First-principles data

Compound, Case, Method, Remark, Bond dissociation energy (BDE) at 0 K [eV]
unimolecular decomposition of CuCl(N2)(g) to Cu(N2)(g) and Cl(g), -, B2GP-PLYP-D3(BJ)//ωB97X-D3(BJ), "not checked against measurements; a ligand is only loosely held, with no true bond", 4.80
unimolecular decomposition of NCl2(g) to NCl(g) and Cl(g), -, B2GP-PLYP-D3(BJ)//ωB97X-D3(BJ), not checked against measurements, 1.83
vapor-phase Ta(OH)3 splitting into neutral Ta(OH)2 and OH fragments, -, B2GP-PLYP-D3(BJ)//ωB97X-D3(BJ), not checked against measurements; a ground state's spin is unsure; spin-contaminated, 5.34
gas-phase dissociation SiF(NMe2)2 → Si(NMe2)2 + F, -, ωB97M-V//ωB97X-D3(BJ), not checked against measurements, 4.53
gas-phase dissociation CHCl=CHCl → CHClCCl + H, "parent molecule: (Z)-1,2-dichloroethylene", B2GP-PLYP-D3(BJ)//ωB97X-D3(BJ), not checked against measurements, 4.60
vapor-phase AlCl2(NH3) splitting into neutral AlCl2 and NH3 fragments, -, CCSD(T)//ωB97X-D3(BJ), not checked against measurements, 1.18
gas-phase dissociation CH2NMe2 → MeN=CH2 + CH3, parent molecule: dimethylaminomethyl radical, r²SCAN-D4//ωB97X-D3(BJ), not checked against measurements, 0.85
gas-phase dissociation Mo(iPrCp)H2 → MoH2 + iPrCp, -, r²SCAN-D4//ωB97X-D3(BJ), not checked against measurements, 3.21